Simulation summary

ZnCd3Te4 in No. 38 by GGA-PBEsol -> lowest optical-branch frequency at the BZ center (negative for an imaginary mode) 27.72 cm^-1, orientation-averaged phonon thermal conductivity at room temperature 4.509 W/m·K, mean κ_lat of the monoisotopic crystal at room temperature 4.586 W/m·K